Simulation summary

LaAgPt2Al2 (space group Cccm)
functional: PBEsol+SOC
remark: doubtful: it includes the strain energy of another functional's geometry
mixing enthalpy with respect to P6/mmm LaAg3Al2 and P6/mmm LaPt3Al2: 25.40 meV per atom